Calculated properties

CNTaW (space group No. 187) by r2SCAN => cell parameter a 2.932 Å, lattice parameter c 11.48 Å
S₄Se₂Sn₂Ta (space group No. 164), Al at the Sn position, 1 out of 8 by r²SCAN+D3(BJ) => cell parameter a 3.589 Å, lattice parameter c 18.09 Å, avg. dopant–NN distance (6 neighbors) 2.502 Å, per-atom volume change ΔV/V_0 -1.810 %
Ta2NbSiC4 (space group P3m1) by r2SCAN => cell parameter a 3.296 Å, lattice parameter c 11.21 Å, ρ 8.364 g cm⁻³, mean nearest-neighbour (NN) spacing 2.009 Å, shortest interatomic distance d_min 1.916 Å
As₄S₃Te₃, Bi at the Te position (6-fold site) in a sheet, 1 out of 6 by PBEsol => cell parameter a 3.697 Å, cell parameter along the b axis 6.398 Å, height difference Δz between the highest and lowest atoms 7.864 Å, avg. dopant–NN distance (6 neighbors) 3.070 Å, per-atom area change ΔA/A_0 -6.306 %